InGaSn5 in P4/mmm; DFT (r2SCAN); nearest neighbours (Ga–Sn): 2.96 Å; nearest neighbours (In–Sn): 3.33 Å